Within transition-state theory on optB88-vdW//r2SCAN+rVV10, the reaction HfCp(OMe)3 → C8H13HfO3* + H* (by C-H scission; HfCp(OMe)3 = (cyclopentadienyl)trimethoxohafnium) at a full inhibitor layer of acetylacetone (enol) (bound by Hacac → C5H7O2* + ½ H2; 2.7 per nm²), less one molecule per cell, on bare W(110) slab (surface cell area 1.48 nm², p = 10 Pa) (remark: not checked against measurements; from a constrained structure, not a true saddle; other bonds change too; with estimated vibrations) is found to have a decadic logarithm of the reverse reaction rate constant, k in s⁻¹, at 250 °C of -5.1.